DFT results

LiGaW2O8 (P2/c) by DD-r2SCANH with spin-orbit coupling -> calculated bandgap 5.54 eV